Cs2CrFeCl6 (C2/m) by PBEsol -> average distance from Cr to its 4 nearest neighbors 2.407 angstrom, average distance from Fe to its 4 nearest neighbors 2.447 angstrom
Al3Si (P63/mmc, No. 194) by TPSS -> DOS within ~0.4 eV of E_F 0.438 states/eV per atom
Mg2Hf3O8 (P63mc, No. 186), Cu on the Mg site (4-fold site), 1 in 4 by r²SCAN -> calculated largest gap near E_F 3.696 eV, calculated energy gap between occupied and unoccupied states 0.347 eV
Sr4Au4AsPBi2 (Imm2) by PBEsol -> a-axis lattice constant 4.618 angstrom, cell length b 17.06 angstrom, cell length c 8.035 angstrom